| Crystal | Space group | Functional | Calculated band gap [eV] |
|---|---|---|---|
| KMgAlP2 | Cccm | LAK | 2.3 |